First-principles data

PBE0-D3(BJ)//ωB97X-D3(BJ) predicts that the reaction FeOF(g) + e⁻ → FeO⁻(g) + F(g) (remark: not checked against measurements; a ground state's spin is unsure) has a thermochemical threshold energy at 0 K of 3.51 eV. B2GP-PLYP-D3(BJ)//ωB97X-D3(BJ) gives the reaction PH2(SH)(g) + e⁻ → PH(SH)⁻(g) + H(g) (remark: not checked against measurements) a thermochemical threshold energy at 0 K of 1.86 eV. PBE0-D3(BJ)//ωB97X-D3(BJ) gives the gas-phase dissociative electron attachment e⁻ + Ru(EtCp)Et → RuEt + EtCp⁻ (remark: not checked against measurements; a species has a lower, rearranged form) a thermochemical threshold energy at 0 K of 2.47 eV. r²SCAN-D4//ωB97X-D3(BJ) gives the gas-phase dissociative electron attachment e⁻ + Ga(iPr)3 → Ga(iPr)2⁻ + iPr (remark: not checked against measurements) a thermochemical threshold energy at 0 K of 1.42 eV. r²SCAN-D4//ωB97X-D3(BJ) gives the gas-phase dissociative ionization e⁻ + Se(SH)2 → Se(SH) + SH⁺ + 2 e⁻ (remark: not checked against measurements) a thermochemical threshold energy at 0 K of 12.48 eV. r²SCAN-D4//ωB97X-D3(BJ) gives the loss of Cl⁻ from MoSCl3 on gas-phase electron attachment to leave neutral MoSCl2 (remark: not checked against measurements) a thermochemical threshold energy at 0 K of 0.02 eV. B2GP-PLYP-D3(BJ)//ωB97X-D3(BJ) gives ion-pair production in the gas phase (e + SiFClBr → SiFCl⁺ + Br⁻ + e) (remark: not checked against measurements) a thermochemical threshold energy at 0 K of 8.82 eV. ωB97M-V//ωB97X-D3(BJ) gives the loss of O⁻ from WOCl4(C2H4) on gas-phase electron attachment to leave neutral WCl4(C2H4) (remark: not checked against measurements; a ground state's spin is unsure) a thermochemical threshold energy at 0 K of 4.22 eV. r²SCAN-D4//ωB97X-D3(BJ) gives YCl3⁻ formation from gaseous YCl3(AsH3) by electron-induced dipolar dissociation with loss of AsH3⁺ (remark: not checked against measurements) a thermochemical threshold energy at 0 K of 8.84 eV. CCSD(T)//ωB97X-D3(BJ) gives the gas-phase EI fragmentation TaI5 + e⁻ → [TaI4]⁺ + I + 2e⁻ (remark: not checked against measurements) a thermochemical threshold energy at 0 K of 8.40 eV. B2GP-PLYP-D3(BJ)//ωB97X-D3(BJ) gives the gas-phase ion-pair formation e⁻ + 1,2,4,5-C6H2F4 → C6HF4⁺ (SMILES Fc1[c]c(F)c(F)cc1F) + H⁻ + e⁻ (parent molecule: 1,2,4,5-tetrafluorobenzene) (remark: not checked against measurements; a ground state's spin is unsure) a thermochemical threshold energy at 0 K of 13.95 eV. CCSD(T)//ωB97X-D3(BJ) predicts that the gas-phase ion-pair formation e⁻ + GaMeCl2 → GaMeCl⁺ + Cl⁻ + e⁻ (remark: not checked against measurements) has a thermochemical threshold energy at 0 K of 7.88 eV. PBE0-D3(BJ)//ωB97X-D3(BJ) gives the gas-phase dissociative electron attachment e⁻ + SeO(OH)2 → SeO(OH) + OH⁻ (remark: not checked against measurements) a thermochemical threshold energy at 0 K of 1.18 eV. ωB97M-V//ωB97X-D3(BJ) gives the gas-phase dissociative ionization e⁻ + CH2SiH3 → SiH3 + CH2⁺ + 2 e⁻ (parent molecule: silylmethyl radical) (remark: not checked against measurements) a thermochemical threshold energy at 0 K of 14.49 eV. r²SCAN-D4//ωB97X-D3(BJ) gives the gas-phase dissociative electron attachment e⁻ + InMe(NCO) → In(NCO) + CH3⁻ (remark: not checked against measurements) a thermochemical threshold energy at 0 K of 0.76 eV. PBE0-D3(BJ)//ωB97X-D3(BJ) gives the gas-phase dissociative electron attachment e⁻ + GeMe2I → GeMe2 + I⁻ (remark: not checked against measurements; a structure keeps a stray imaginary mode) a thermochemical threshold energy at 0 K of -0.88 eV. ωB97M-V//ωB97X-D3(BJ) predicts that the gas-phase EI fragmentation pathway TaOF + e⁻ → TaF + O⁺ + 2e⁻ (remark: not checked against measurements; spin-contaminated) has a thermochemical threshold energy at 0 K of 21.45 eV. B2GP-PLYP-D3(BJ)//ωB97X-D3(BJ) predicts that NH2⁻ formation from gaseous Hf(NH2)2 by electron-induced ion-pair dissociation, leaving Hf(NH2)⁺ (remark: not checked against measurements; the spin-orbit correction may lower a closed shell slightly too much) has a thermochemical threshold energy at 0 K of 10.10 eV. r²SCAN-D4//ωB97X-D3(BJ) gives the gas-phase ion-pair formation e⁻ + Zr(OMe)4(CO) → Zr(OMe)3(CO)⁺ + OCH3⁻ + e⁻ (remark: not checked against measurements) a thermochemical threshold energy at 0 K of 8.23 eV. ωB97M-V//ωB97X-D3(BJ) gives the gas-phase dissociative electron attachment e⁻ + nPrOH → C2H5⁻ + CH2OH (parent molecule: 1-propanol) (remark: not checked against measurements) a thermochemical threshold energy at 0 K of 3.85 eV. PBE0-D3(BJ)//ωB97X-D3(BJ) predicts that the gas-phase dissociative electron attachment e⁻ + CoF2Cl → CoFCl + F⁻ (remark: not checked against measurements) has a thermochemical threshold energy at 0 K of -0.22 eV. CCSD(T)//ωB97X-D3(BJ) gives the reaction SiHF2I(g) + e⁻ → SiF2I⁻(g) + H(g) (remark: not checked against measurements) a thermochemical threshold energy at 0 K of 1.12 eV. ωB97M-V//ωB97X-D3(BJ) predicts that the gas-phase EI fragmentation pathway TaClBr + e⁻ → TaBr + Cl⁺ + 2e⁻ (remark: not checked against measurements; includes a large, rough spin-orbit shift; a ground state's spin is unsure) has a thermochemical threshold energy at 0 K of 17.94 eV. ωB97M-V//ωB97X-D3(BJ) predicts that the gas-phase dissociative electron attachment e⁻ + MoCp(CO)3 → Mo(CO)3⁻ + Cp (remark: not checked against measurements) has a thermochemical threshold energy at 0 K of 2.97 eV.